According to optB88-vdW, PbSnS2 [Amm2] (+1% biaxial strain in the (001) plane) has an electron effective mass of 0.22 m₀.

At the PBEsol level, tetragonal BaSSe2 [P-421m] shows an electron effective mass of 0.40 m₀.

At the HLE17 level, monoclinic AlB3N4 [Cm] shows an electron effective mass of 0.85 m₀.

At the r2SCAN-L level, monoclinic AcBiK2S4 [P2/m] (remark: doubtful) shows an electron effective mass of 0.46 m₀.

According to LDA+U, tetragonal O10RhSi4 [P4/ncc] (remark: doubtful) has an electron effective mass of 3.40 m₀.

According to r2SCAN, triclinic GeO6SiSn [P1] (+1.6% biaxial strain in the (010) plane) has an electron effective mass of 0.48 m₀.

At the AM05 level, tetragonal HfO10V2W [P4] (at 10 GPa) (remark: doubtful) shows an electron effective mass of 1.37 m₀.

According to revTPSS, rhombohedral AlO8Sc3Zn2 [R-3m] has an electron effective mass of 0.35 m₀.